DFT results

r²SCANh run on cubic lithium zinc gallium phosphide LiZnGa3P4 [#215] finished: ΔEf = -0.55 eV atom⁻¹
DFT (r2SCAN) run on tetragonal lithium gold sulfide Li8Au2S5 [#87] finished: ΔEf = -1.24 eV atom⁻¹
DFT (r2SCAN) run on monoclinic lithium strontium aluminum arsenide LiSrAlAs2 [#10] finished: ΔEf = -1.05 eV atom⁻¹
r²SCAN+U run on NiMn2TeO6 [R3] finished: ΔEf = -1.62 eV atom⁻¹
r²SCAN+U run on monoclinic FFeO [#8] finished: ΔEf = -2.11 eV atom⁻¹
DFT (r2SCAN) run on orthorhombic lutetium chromium boride LuCrB4 [#65], spin-unpolarized finished: ΔEf = -0.69 eV atom⁻¹
DFT (r2SCAN) run on beta-CdO6P2 finished: ΔEf = -2.16 eV atom⁻¹
hybrid DFT (HSE06) run on monoclinic BaH2Si [#11] finished: ΔEf = -0.41 eV atom⁻¹
DFT (r2SCAN) run on Gd3AgGa5 [R32] finished: ΔEf = -0.65 eV atom⁻¹
DFT (r2SCAN) run on Ba2Ni3Si3P6 [R32] finished: ΔEf = -0.58 eV atom⁻¹
DFT (PBE) run on BeCO3 [Ama2] finished: ΔEf = -1.92 eV atom⁻¹ [expt.: BeCO3 (phase not stated): formation enthalpy -245 kcal/mol (298.15 K)]
DFT (r2SCAN) run on hexagonal nickel tantalum sulfide NiTa3S6 [#193] finished: ΔEf = -1.15 eV atom⁻¹
DFT (r2SCAN) run on cubic H2O3Si2 [#199] finished: ΔEf = -1.91 eV atom⁻¹
DFT (r2SCAN) run on tetragonal calcium copper phosphide CaCu4P2 [#136] finished: ΔEf = -0.51 eV atom⁻¹
r²SCANh run on LuCd2NbO6 [R3] finished: ΔEf = -2.50 eV atom⁻¹
DFT (r2SCAN) run on hexagonal sodium cobalt platinum oxide NaCoPt2O6 [#193] finished: ΔEf = -1.02 eV atom⁻¹
DFT (r2SCAN) run on tetragonal rubidium gallium hydride RbGaH2 [#141] finished: ΔEf = -0.26 eV atom⁻¹
DFT (PBEsol) run on Hg2O [P21/c] finished: ΔEf = -0.21 eV atom⁻¹
r²SCAN+rVV10 run on Tl2PbCdTe4 [I-42m] finished: ΔEf = -0.32 eV atom⁻¹
DFT (r2SCAN) run on hexagonal thallium bismuth fluoride TlBiF6 [#187] finished: ΔEf = -2.24 eV atom⁻¹
DFT (r2SCAN) run on cubic perovskite BaRuO3 [Pm-3m], no spin finished: ΔEf = -1.96 eV atom⁻¹
r²SCAN+rVV10 run on orthorhombic GeMnNi6Te [#63] finished: ΔEf = -0.17 eV atom⁻¹
r²SCAN+rVV10 run on cubic AgSbSe3Tl2 [#198] finished: ΔEf = -0.30 eV atom⁻¹
DFT (PBE) run on α-H2LiN finished: ΔEf = -0.50 eV atom⁻¹ [expt.: formation enthalpy -179.5 kJ/mol (single crystal, 298 K)]
DFT (r2SCAN) run on CaLu2UN4 [I4/mmm] finished: ΔEf = -1.77 eV atom⁻¹
r²SCAN+U run on triclinic manganese bromide MnBr2 [#2] finished: ΔEf = -1.23 eV atom⁻¹ [expt.: MnBr2 (P-3m1): formation enthalpy -371.1 kJ/mol (298 K)]
r²SCAN+U+rVV10 run on monoclinic iron osmium chloride FeOsCl8 [#13] finished: ΔEf = -0.77 eV atom⁻¹
DFT (r2SCAN) run on tetragonal intermetallic YSc2Fe6 [#141] finished: ΔEf = -0.08 eV atom⁻¹
r²SCAN+rVV10 run on trigonal SSeTa [#164] finished: ΔEf = -1.07 eV atom⁻¹
r²SCAN+U run on rhombohedral barium manganese technetium oxide Ba3MnTc2O9 [#166] finished: ΔEf = -2.51 eV atom⁻¹
DFT (PBE) run on tetragonal calcium praseodymium lead nitride Ca2PrPbN [#123] finished: ΔEf = -0.88 eV atom⁻¹
hybrid DFT (HSE06) run on triclinic Lu3N2O4Ta [#1] finished: ΔEf = -2.79 eV atom⁻¹